## CrCaF<sub>5</sub> in Immm
SevenNet-0 (machine-learned potential) results
bulk modulus: 76 GPa

## In2BPAs2 in Pm
r²SCAN results
reflectance at 589 nm: 38.89 %
refractive index at 589 nm: 3.853
extinction coefficient at 589 nm: 1.292
refractive index at 193 nm: 1.413
extinction coefficient at 193 nm: 2.431

## Pb6SSeTe4 in Cm, monoclinic
HSE results
lattice constant a: 19.66 Å
lattice constant b: 4.498 Å
lattice constant c: 9.093 Å
density: 7.926 g/cm³
mean distance to the nearest neighbour: 3.076 Å
β of the conventional cell: 103.6 °

## Ga<sub>4</sub>Rh<sub>2</sub>Sc in R-3m
GGA-PBEsol results
density of states within about 0.2 eV of the Fermi level: 0.491 states/eV per atom
shear modulus (Hill average): 37.94 GPa
Young's modulus (Hill average): 104.1 GPa
elastic constant C11: 212.6 GPa
elastic constant C12: 128.0 GPa
elastic constant C13: 77.43 GPa

## Pb2GeTe4 in P21/m
GGA-PBEsol results
formation energy: -0.1 eV per atom

## Al<sub>3</sub>CoNi<sub>2</sub> in P3m1
r²SCAN results
bulk modulus: 140 GPa

## Co<sub>2</sub>IrNb in Amm2, +2% [010] uniaxial strain
optB88-vdW results
density of states within about 0.2 eV of the Fermi level: 0.847 states/eV per atom

## CuPdPtCo in F-43m
GGA-PBEsol results
volume: 13 Å³ per atom

## Co<sub>3</sub>RuNb<sub>2</sub> in R-3m, under biaxial strain of -1.5% in the (0001) plane
rMS-RPBEl results
density of states within about 0.2 eV of the Fermi level: 1.408 states/eV per atom

## EuGe<sub>3</sub> in P6<sub>3</sub>/mmc
GGA-PBEsol results
density of states within about 0.2 eV of the Fermi level: 0.579 states/eV per atom
spin polarisation near the Fermi level: 31.44 %
largest spin moment on one atom: 6.467 μB

## corundum-type Ta<sub>2</sub>Mg<sub>4</sub>O<sub>9</sub> in P-3c1, under biaxial strain of +1% in the (11-20) plane
r2SCAN0 results
calculated band gap: 7.0 eV

## ScNbZr6 in P-6m2
BEEF-vdW results
calculated band gap: 0.0 eV

## AuMgCl<sub>3</sub> in R-3
vdW-DF-cx results
remark: doubtful: it includes the strain energy of another functional's geometry
formation energy: -1.3 eV per atom

## PbCdO<sub>3</sub> in R-3
r²SCAN results
remark: doubtful: the gap is so narrow that the bands may be inverted
electron effective mass: 0.11 electron masses

## Bi<sub>2</sub>Sc<sub>6</sub>SbS<sub>3</sub> in C2/m
r2SCAN+SOC results
remark: doubtful: it includes the strain energy of another functional's geometry
formation energy: -1.5 eV per atom

## SnCo<sub>7</sub> in Fm-3m
GGA-PBEsol results
volume: 11 Å³ per atom

## Mn<sub>2</sub>BaNP in Cmcm
HSE results
remark: not the ground state
calculated band gap: 0.0 eV

## OsF2I2 in Cmmm
r2SCAN+rVV10 results
volume: 23 Å³ per atom

## Ti<sub>3</sub>Ge in Pm-3n
PET-OMat-S (machine-learned potential) results
lowest optical phonon at the zone centre (negative if imaginary): 125.1 cm⁻¹

## SnMnAg<sub>2</sub>S<sub>4</sub> in I-4
r2SCANh results
magnetic moment: 0.0 μB per atom

## C<sub>4</sub>H<sub>6</sub>N<sub>2</sub>Te<sub>2</sub>Si in Pmmn, pressurized to 1 GPa
r2SCAN+D3(BJ) results
volume: 15 Å³ per atom

## PdCo<sub>4</sub>Ni in P3m1
GGA-PBEsol results
density of states within about 0.2 eV of the Fermi level: 0.884 states/eV per atom
spin polarisation near the Fermi level: -62.02 %
largest spin moment on one atom: 1.719 μB

## Al2SnTe in I-42d
r²SCAN results
volume: 30 Å³ per atom

## GaInSeTe in P-6m2
LAK results
remark: doubtful: it includes the strain energy of another functional's geometry
formation energy: -0.5 eV per atom

## NbRu5Ge4 in P4/mmm, on the lattice of NbRu5Si4
GGA-PBEsol results
density of states within about 0.2 eV of the Fermi level: 0.383 states/eV per atom

## InZnAsSe in R3m, under biaxial strain of +1.5% in the (0001) plane
GGA-PBEsol results
onset of strong absorption (10 per μm): 1.795 eV
reflectance at 589 nm: 36.30 %
refractive index at 589 nm: 3.867
extinction coefficient at 589 nm: 0.772
refractive index at 193 nm: 1.413
extinction coefficient at 193 nm: 2.319

## VTa<sub>4</sub> in I4/m
optB86b-vdW results
density of states within about 0.2 eV of the Fermi level: 1.488 states/eV per atom

## Cu3Si in Fm-3m
r2SCAN+SOC results
density of states within about 0.2 eV of the Fermi level: 0.214 states/eV per atom

## HfSi in Fm-3m
MACE-MPA-0 (machine-learned potential) results
shear modulus (Hill average): 49.86 GPa
Young's modulus (Hill average): 130.2 GPa
energy relative to the Pnma structure: 264.3 meV/atom
Poisson's ratio (Hill average): 0.306
longitudinal speed of sound in a polycrystal: 4.446 km/s
transverse speed of sound in a polycrystal: 2.350 km/s

## ZnCu<sub>2</sub>GeS<sub>3</sub>Te in P1, pressurized to 4 GPa
GGA-PBEsol results
volume: 19 Å³ per atom

## SrGe<sub>4</sub>Se<sub>4</sub>S in Immm
HSE results
density: 5.130 g/cm³
mean distance to the nearest neighbour: 2.792 Å
lattice constant a: 4.039 Å
lattice constant b: 5.708 Å
lattice constant c: 20.39 Å
mean distance from the Ge site to its 6 nearest neighbours: 2.840 Å

## Mo<sub>2</sub>ZrO<sub>8</sub> in C2/m, +0.8% [001] uniaxial strain
r²SCAN results
hole mass (harmonic mean over directions): 2.261 m_e